| formula | space group | system | method | remark | result |
|---|---|---|---|---|---|
| Ag-Cu-Al-In compound AgCu2AlIn3 | Amm2 | - | r2SCAN | - | DOS within ~0.4 eV of EF 0.352 states/eV per atom |
| Ta2CrFeRu2 | C2/m | - | mBEEF | doubtful: the run may have ended in a false, metastable or unconverged electronic or spin state | DOS within ~0.4 eV of EF 0.911 states/eV per atom; spin polarization near the Fermi level -7.88 %; highest spin moment of any atom 2.219 Bohr magnetons |
| Ti3GaN2 | P63/mmc | O substituting for N, 1 in 16 | PBEsol | - | DOS within ~0.4 eV of EF 0.477 states/eV per atom |
| Ni-Ag-Al compound Ni2AgAl3 | P3m1 | - | optB88-vdW | - | DOS within ~0.4 eV of EF 0.489 states/eV per atom |
| Cr23C6 | Fm-3m | Al substituting for Cr (4-fold site), 1 in 23 | HISS | - | DOS within ~0.4 eV of EF 0.532 states/eV per atom |
| Cu-In compound Cu7In | Fm-3m | substitutional Li on the Cu site (LiCu) (next to 10 Cu and 2 In), 1 of 28 replaced | PBEsol | - | DOS within ~0.4 eV of EF 0.275 states/eV per atom |
| Ni2B (dinickel boride) | I4/mcm | - | r²SCAN+rVV10 | - | DOS within ~0.4 eV of EF 0.614 states/eV per atom |
| titanium niobium carbide Ti3Nb2C4 | C2/m | substitutional N on the C site (NC) (next to 1 Nb and 5 Ti), 1 of 12 replaced | PBEsol | - | DOS within ~0.4 eV of EF 0.358 states/eV per atom |
| α-tin | Fd-3m | substitutional Ir impurity (IrSn), 1 of 32 replaced | HISS | - | DOS within ~0.4 eV of EF 0.164 states/eV per atom |
| Ti-Ni compound TiNi7 | Fm-3m | neutral Ni vacancy (VNi) (next to 10 Ni and 2 Ti), simulation box of 32 atoms | r2SCAN | - | DOS within ~0.4 eV of EF 0.956 states/eV per atom; spin polarization near the Fermi level -60.52 %; total magnetic moment per cell 11.88 Bohr magnetons; highest spin moment of any atom 0.977 Bohr magnetons |
| Ni-Ag compound Ni5Ag3 | Cmmm | - | HISS | - | DOS within ~0.4 eV of EF 0.265 states/eV per atom; spin polarization near the Fermi level -14.89 %; highest spin moment of any atom 0.992 Bohr magnetons |
| titanium molybdenum germanide Ti4Mo2Ge5 | C2/c | substitutional Al on the Ge site (AlGe) (next to 2 Ge, 4 Mo and 5 Ti), 1 of 20 replaced | r2SCAN | - | DOS within ~0.4 eV of EF 0.565 states/eV per atom |
| Nb-Ir compound NbIr | Pmma | substitutional Zn on the Ir site (ZnIr) (site 1 of 2), 1 of 12 replaced | AM05 | doubtful: the average over energy may be far from the value at the Fermi level itself, and can even change the other way | DOS within ~0.4 eV of EF 0.837 states/eV per atom |
| MgV4AlC2 | P-6m2 | neutral Al vacancy, 32-atom cell | PBEsol | - | DOS within ~0.4 eV of EF 0.698 states/eV per atom |
| TiSe2 (titanium diselenide) | C2/m | - | HSEsol | - | DOS within ~0.4 eV of EF 0.150 states/eV per atom |
| Sc4RuCu2Ga | R-3m | - | HISS | - | DOS within ~0.4 eV of EF 0.439 states/eV per atom |
| titanium indium sulfide Ti3InS6 | P-3m1 | - | HISS | - | DOS within ~0.4 eV of EF 0.288 states/eV per atom |
| Au-Ag-Al compound Au5Ag5Al2 | C2/m | - | r2SCAN | - | DOS within ~0.4 eV of EF 0.273 states/eV per atom |
| cobalt cadmium nitride Co3CdN | Pm-3m | substitutional O on the N site (ON), 25% O-doped | PBEsol | - | DOS within ~0.4 eV of EF 1.006 states/eV per atom; spin polarization near the Fermi level -51.18 %; total magnetic moment per cell 12.72 Bohr magnetons; highest spin moment of any atom 1.104 Bohr magnetons |
| Fe-Co-Ni compound Fe5CoNi2 | P1 | near pair | r2SCAN | - | DOS within ~0.4 eV of EF 0.678 states/eV per atom; spin polarization near the Fermi level -59.82 %; total magnetic moment per cell 34.67 Bohr magnetons; highest spin moment of any atom 2.928 Bohr magnetons; pair interaction energy (negative = attractive) 0.133 eV |
| Sc3Pd2Cu | P-3m1 | - | HSE06 | - | DOS within ~0.4 eV of EF 0.528 states/eV per atom |
| Pd3Tl2S2 | R-3m | - | r2SCAN | - | DOS within ~0.4 eV of EF 0.507 states/eV per atom; GH 15.82 GPa; isotropic Young's modulus in the Voigt–Reuss–Hill (VRH) scheme 43.66 GPa; second-order elastic constant C11 81.92 GPa; second-order elastic constant C12 60.27 GPa; second-order elastic constant C13 42.54 GPa |
| Ti-Pt compound TiPt5 | P2/m | - | PBEsol | - | DOS within ~0.4 eV of EF 0.799 states/eV per atom |
| Sr2ZnIn2 | C2/m | neutral Sr vacancy (8-fold site), 30-atom cell | PBEsol | - | DOS within ~0.4 eV of EF 0.661 states/eV per atom |